Q: What does DD-PBE0 on HSE06 geometries give for substitutional antimony on the germanium site adjacent to a germanium vacancy in tetragonal GeO2 (charge -2, spin 1/2, about C1 symmetry, nucleus: Ge with 6 O at 1.87 to 1.94 Å, 3.27 Å from the atom with the most spin)?
A: The quadrupole coupling eQVzz/h of ⁷³Ge is 17.8 MHz and the net spin on the atom (in its Voronoi cell) is -0.001 electrons.